First-principles data

HSi (P-3m1) by r2SCAN+rVV10 -> calculated Eg^dir 2.402 eV
Cl2InP2V (Amm2) by PBE+D3(BJ) -> longest P–neighbour distance in the first coordination sphere 2.554 Å
GeSe4Te (Cmmm), at a pressure of 3 GPa by PET-OMAD-S (machine-learned potential) -> atomic volume 24.9 A^3/atom
zinc blende AlP (F-43m) by DFT-LDA -> atomic volume 20.1 A^3/atom
N2TiZr (C2) by DFT (PBEsol) -> atomic volume 10.6 A^3/atom
CdO2Zn (Cm), ε_biax = +1% in the (001) plane by DFT (PBEsol) -> longest Zn–neighbour distance in the first coordination sphere 2.011 Å, strain component in the direction normal to (001) -1.559 %
AsBInN (P3m1) by PET-OMat-S (machine-learned potential) -> elastic tensor component C11 200.2 GPa, elastic tensor component C12 57.13 GPa, elastic tensor component C13 61.74 GPa, elastic tensor component C33 191.9 GPa, elastic tensor component C44 -42.23 GPa
hexagonal perovskite Cl3NiRb by LAK -> largest single-site spin moment (m_max) 1.617 Bohr magnetons; vs experimental value: ordered moment 1.6 μB (for Ni, extrapolated to 0 K)
2H-S2W (P63/mmc) by rev-vdW-DF2 -> softest optical mode frequency at q = 0 (negative if unstable) 26.70 cm⁻¹
OPdS (R3m) by rev-vdW-DF2 -> atomic volume 16.3 A^3/atom
Mn2PtZn (P4mm) by LAK (remark: not the ground state; doubtful: it includes the strain energy of another functional's geometry) -> formation energy from the elements -0.26 eV/atom
O12Sr4Ti3Zr (Pmmm), at a pressure of 2 GPa by DFT (r2SCAN) -> atomic volume 12.4 A^3/atom